DFT results

- PbLa3C (Pm-3m): r²SCAN volume 28.8 Å³ per atom
- CdPtLi2 (F-43m): r²SCAN, for the best-conducting or the mean polarisation (remark: above a zero of ε1 at 0.89 eV that is too damped to count) energy of the lowest plasmon for the best-conducting or the mean polarisation 6.91 eV
- Ru3Zr3As2Se (P-62m): r²SCAN formation energy -0.87 eV per atom
- YAu2Cl7 (P1), no spin: r²SCAN+D4 formation energy -1.28 eV per atom
- SrCdSi (P-6m2): a learned potential, on a structure that the potential relaxed and DFT didn't volume by a learned potential, on a structure that it relaxed and DFT didn't 26.47 Å³ per atom, formation energy by a learned potential, on a structure that it relaxed and DFT didn't -0.335 eV per atom, energy above rivals by a learned potential, on a structure that it relaxed and DFT didn't 58 meV per atom
- Pt2AcRa (Pmn21): r²SCAN density 11.76 g/cm³, energy above competing phases 33 meV/atom, cohesive energy 5.07 eV/atom, states at Fermi level 0.53 per eV per atom
- RhLuNaH6 (F-43m): r²SCAN logarithmic mean energy of the phonons that couple in r2SCAN 46.5 meV, London penetration depth without defects in r2SCAN 73 nm, coherence length without defects in r2SCAN 781 nm, product of λ and the phonons' mean square energy in r2SCAN 4316 meV²
- Zr2MgN3 (I4/mmm): GGA-PBEsol phonon-limited resistivity at 300 K along the best direction 15.80 μΩ cm, ratio of the highest to the lowest resistivity by direction 1.58, resistivity at 300 K of a square wire 8 nm wide 28.7 μΩ cm
- LiCH3S (P21/m): r²SCAN+D4 volume 13.3 Å³ per atom
- LuHSe (P63/mmc), carriers: holes: a model fitted to full electron-phonon transport (PBEsol, on bands fitted to HSE06's) best power factor with holes, as a mean over directions, by a model fitted to full matrix elements 8.2 μW/(cm K²)
- Sn2ZnAs3 (Imm2): r²SCAN+rVV10 volume 26.4 Å³ per atom
- TlNaS (P4/nmm): r²SCAN+rVV10, averaged at 300 K mean hole mass 1.01 mₑ
- Cu3RbCs2P2 (R-3m), temperature: 300: Boltzmann equation in PET-MAD, on a structure that the potential relaxed and DFT didn't share of the lattice thermal conductivity that is tunnelling between modes at 300 K by the Boltzmann equation in a learned potential 24 %, share of the heat-carrying phonons' scattering that is by four-phonon collisions at 300 K by the Boltzmann equation in a learned potential 12 %, free path beyond which half of the heat is carried at 300 K by the Boltzmann equation in a learned potential 3.7 nm
- LaKF4 (P4/mmm): r²SCAN mean linear thermal expansion at 300 K in the full quasi-harmonic approximation by r2SCAN 23.4 10⁻⁶/K, share of the other modes' expansion at 300 K that stiffening modes cancel, by r2SCAN 0.0 %
- Ag2BaGeS4 (I222): r²SCAN+rVV10 calculated band gap 1.00 eV [experiment: Ag2BaGeS4 (tetragonal, I-42m): band gap = 2.12 eV]
- BeRhLiGe (F-43m): r²SCAN net magnetic moment 0.00 μB per atom
- Al8W2Ta (C2/m): r²SCAN, from the Fermi surface mean plasma frequency 1.97 eV
- TlMg3Sr (I4mm): r²SCAN net magnetic moment 0.00 μB per atom
- B1 LaP: HSE calculated band gap 0.12 eV
- Cs3In5Ga4 (I-4m2): HSE calculated band gap 0.47 eV
- CuErSi (P63/mmc): PBEsol, quasi-harmonic to first order mean linear thermal expansion from 300 to 1000 K by PBEsol 8.9 10⁻⁶/K, mean linear thermal expansion at 300 K by PBEsol 8.3 10⁻⁶/K, mean Grüneisen parameter at 300 K by PBEsol 1.12, thermal pressure coefficient at 300 K by PBEsol 2.49 MPa/K
- MoWSeS3 (P3m1): HSE calculated band gap 1.72 eV
- Ag2ICl (P3m1): a fit to the RPA's screening (on r²SCAN's bands) inverse range of the screening 1.22 Å⁻¹
- Na2AlRhO4 (C2/m): r²SCAN+rVV10 volume 10.0 Å³ per atom
- Cr3Tl2RbO12 (C2/m): r²SCAN+rVV10 (remark: without LO-TO splitting) highest zone-center phonon frequency 1022 cm⁻¹
- PtMgI6 (P312): HSE calculated band gap 1.73 eV
- LiF (P63/mmc): r²SCAN calculated least direct gap 8.53 eV [experiment: LiF (NaCl structure, Fm-3m): band gap = 13.6 eV]
- Lu6B4O22C4 (P21/c), gap: HSE06, wavelength: 420, thickness: 500: r²SCAN with independent particles and HSE06's gap absorption coefficient at 420 nm 0.00 per μm, limiting solar efficiency of a film 500 nm thick 0.0 %, electronic permittivity by independent particles 2.90, Abbe number 61.0
- CaKI3 (Cmcm): r²SCAN+rVV10 hole mass in the heaviest direction 1.91 mₑ, holes' distance to the next band at their edge 0.05 eV, electrons' least distance to the next band, among the states near their edge 0.11 eV, holes' least distance to the next band, among the states near their edge 0.00 eV, distance from the electrons' edge to the other spin's 0.00 eV, distance from the holes' edge to the other spin's 0.00 eV
- NaBCl4 (I-4): r²SCAN highest vibration at Γ, without the longitudinal shift 656 cm⁻¹
- Tl3OBr (Pm-3m): r²SCAN+rVV10 formation energy -0.51 eV per atom
- PdCa4As2 (Cmmm): r²SCAN+rVV10 net magnetic moment 0.00 μB per atom